First-principles data

a threefold-coordinated Si site (two Si neighbors, one O neighbor) with H added to its dangling bond near the HfSiO<sub>4</sub>/Si(001) boundary (0.7 Å beneath the top (001) surface of Si in contact with HfSiO<sub>4</sub>, interface 1) was studied in HSE06 (remark: one site in one model; a lower structure may be missing; this method missed its lab check), where its E<sub>b</sub> (positive if bound) vs. H_i at a depth of 7.9 Å in Si, at E<sub>F</sub> = E<sub>v</sub>(Si) equals 1.78 eV, its binding energy with respect to the hydrogen interstitial 7.9 Å deep in the silicon (positive when bound) for a Fermi level in the middle of the silicon band gap equals 2.71 eV and its hydrogen binding energy relative to its interstitial position 7.9 Å into the silicon (Fermi energy at the conduction-band minimum of Si, positive if favourable) equals 2.51 eV.